Compound  Symmetry  Case  Method  Remark  Result
Ca2ZnY intermetallic  P4mm  -  mBEEF  -  atomic volume 32 A^3/atom
europium iron hydride (Eu2FeH6)  Fm-3m  (001) biaxial strain, ε = -1%  N12  without LO-TO splitting  highest optical phonon frequency at Γ 1570 cm⁻¹
Cl5CrLi2O  Cm  -  PET-OMat-S (machine-learned potential)  -  atomic volume 23 A^3/atom
As4SiSnZn2  I-42m  -  mBJ  -  computed smallest valence-to-conduction band gap at the same k-point 0.666 eV